According to LDA, monoclinic CoNi2Pd3 (space group No. 12) has a lattice parameter along the a axis of 13.46 angstrom, a b-axis length of 2.629 angstrom, a c of 4.409 angstrom, a theoretical density of 11.07 g/cm3, a mean nearest-neighbour distance of 2.553 angstrom and a β angle of the conventional unit cell of 107.7 °.
According to PBEsol, tetragonal Ag3Al4 (space group No. 139) has a lattice parameter along the a axis of 2.848 angstrom and a c of 28.11 angstrom.
According to PBE+D3(BJ), bismuth on the hafnium site (BiHf) (site 2 of 2) in monoclinic Hf4Se10Ti (space group No. 12) (25% Bi doping) has a lattice parameter along the a axis of 32.87 angstrom, a b-axis length of 3.702 angstrom, a c of 5.971 angstrom, a doped-site bond distance d_avg, averaged over the 6 nearest neighbours of 2.892 angstrom and a relative variation of the volume per atom of 3.228 %.
At the PBEsol level, lead on the iron site (PbFe) in rhombohedral BiFeO6Sc2 (space group No. 146) (1/4 substitution) shows a lattice parameter along the a axis of 5.487 angstrom, a c of 14.34 angstrom, a doped-site bond distance d_avg, averaged over the 6 nearest neighbours of 2.201 angstrom and a relative variation of the volume per atom of 3.090 %.
At the PBE level, a (010)-oriented film of PtSi2Ti (roughly 9 angstroms thick, using the ordered phase's crystallographic axes) shows a lattice parameter along the a axis of 3.842 angstrom, a b-axis length of 6.663 angstrom, a mean nearest-neighbour distance of 2.420 angstrom and a z_max − z_min of the atomic positions of 8.819 angstrom.
According to PBE, In2AlN3 (space group P3m1) has a lattice parameter along the a axis of 3.420 angstrom and a c of 16.83 angstrom.
At the PBEsol level, indium on the cadmium site (InCd) in rhombohedral CdLi (space group No. 166) (6.25% In doping) shows a lattice parameter along the a axis of 3.022 angstrom, a c of 14.28 angstrom, a doped-site bond distance d_avg, averaged over the 12 nearest neighbours of 3.002 angstrom and a relative variation of the volume per atom of 0.795 %.
According to PBEsol, zinc on the gallium site (ZnGa) (site 1 of 4) in monoclinic Ga4InSb5 (space group No. 8) (8.33% Zn doping) has a lattice parameter along the a axis of 7.572 angstrom, a b-axis length of 4.370 angstrom, a c of 18.00 angstrom, a doped-site bond distance d_avg, averaged over the 4 nearest neighbours of 2.616 angstrom and a relative variation of the volume per atom of -1.053 %.